{"formula": "bare Au(111) following fluorine adsorption, 4.6 × 10¹⁴ cm⁻² F added", "case": "0.87 nm^2 surface supercell", "xc": "r2SCAN+rVV10", "back bonds broken per computational cell": 0}
{"formula": "OH/H2O-terminated GaN(0001) (3:1, one ligand on every top Ga) after OH-to-Br exchange at 8.6 sites/nm²", "case": "1.05 nm^2 surface supercell", "xc": "r2SCAN+rVV10", "remark": "a rebuilt layer, which a real surface needn't reach; the polar slab has an unscreened field; the starting surface has a lower form", "back bonds broken per computational cell": 6}